MACE-MPA-0 (machine-learned potential) predicts that NiCoFe (space group P3m1, #156) (under uniaxial strain of +2% in the [0001] direction, other dimensions fixed) has an energy difference ΔE with respect to the unstrained lattice of 4.157 meV atom⁻¹ and a uniaxial tensile stress (negative in compression) of 5.771 GPa.
PBE+U gives BiCo<sub>4</sub>KO<sub>7</sub> (space group Cmc2<sub>1</sub>, #36) a unit-cell edge length a of 6.337 angstrom, a b of 10.98 angstrom and a unit cell dimension c of 10.34 angstrom.
GW (G0W0 from PBE) predicts that PbSiC<sub>2</sub> (space group P6<sub>3</sub>mc, #186) has a theoretical direct band gap of 1.476 eV.
GGA-PBE gives OsPAs (space group Pmn2<sub>1</sub>, #31) (under an applied pressure of 8 GPa) a cell volume per atom of 15.5 Å³ per atom.
GFN1-xTB (tight binding) gives a sheet of Zr3SnS8 a theoretical direct band gap of 0.530 eV.
GGA-PBE predicts that BiLi<sub>2</sub>SbO<sub>4</sub> (space group Pmma, #51) has a hole conductivity effective mass (directional harmonic mean) of 0.550 m_0.
PBE+D3(BJ) gives Al<sub>4</sub>TeSe<sub>2</sub>S (space group P3m1, #156) an effective mass of electrons of 0.45 m_0.
MACE-MPA-0+D3(BJ) (machine-learned potential) gives Sn<sub>3</sub>S<sub>4</sub>Se<sub>2</sub> (space group P3m1, #156) ((0001) plane strained biaxially by +3.6%, remaining dimensions unchanged) an energy difference ΔE with respect to the unstrained lattice of 26.45 meV atom⁻¹ and an average of the two in-plane principal stresses (tension taken as positive) of 4.551 GPa.
Measurements on unstrained Mo (bc cubic, Im-3m) find a density of 10.2 g/cm³ (293 K). Measurements on unstrained Mo (bcc, Im-3m) find a = 3.147 Å (powder, 298 K, filings annealed 1000 C for 3 h). GGA-PBEsol gives Mo (space group Im-3m) (-1.2% uniaxial strain along [111]) a unit-cell edge length a of 3.123 angstrom, a density of 10.46 g/cc, a mean NN distance of 2.676 angstrom, a smallest first-neighbour distance of molybdenum of 2.676 angstrom, a longest Mo–X distance (X = first-shell neighbor) of 2.714 angstrom and an average lateral strain of 0.378 %.
PET-OMat-S (machine-learned potential) gives Ti3SiO8 (space group P2/m) a cell volume per atom of 10.0 Å³ per atom.
GFN1-xTB (tight binding) predicts that a sheet of WS2 (+1% biaxial strain in its plane) has an energy difference ΔE with respect to the unstrained lattice of 2.405 meV atom⁻¹ and a mean in-plane stress (σ<sub>xx</sub> + σ<sub>yy</sub>)/2 (negative in compression) of 1.265 N/m.
GGA-PBE gives Al<sub>2</sub>GaInP<sub>4</sub> (space group P-42m, #111) a density of 3.400 g/cc, a mean NN distance of 2.414 angstrom, a unit-cell edge length a of 5.622 angstrom, a unit cell dimension c of 5.600 angstrom and an average distance from the P site to its 4 nearest neighbors of 2.433 angstrom.